DFT results

With DD-r2SCAN, we obtain for the Sn_Si–Ni_i complex in diamond cubic silicon (Fd-3m, No. 227) (total spin moment of 1 μB in the +1 charge state and 0 μB in the 0 charge state) (remark: the pair isn't bound at some charges; such barriers missed their lab check, and real ones can be far lower) a Marcus activation energy for hole capture by the defect in charge state 0 of 0.00 eV.

Calculations on the point defect Rh_Hf in ordered Hf0.5Zr0.5O2 (Pc, No. 7) (total spin moment of 0 μB in the -1 charge state and 1 μB in the -2 charge state) with HSE (remark: such barriers missed their lab check, and real ones can be far lower) yield a non-radiative electron-capture barrier by Marcus theory, starting from charge state -1 of 0.06 eV.

Calculations on the point defect Fe_Zr in baddeleyite (zirconium dioxide) (total spin moment of 5 μB in the +1 charge state and 4 μB in the 0 charge state) with HISS (remark: the spin is unsure; a lower electronic state was found; such barriers missed their lab check, and real ones can be far lower) yield a non-radiative electron-capture barrier by Marcus theory, starting from charge state +1 of 1.94 eV.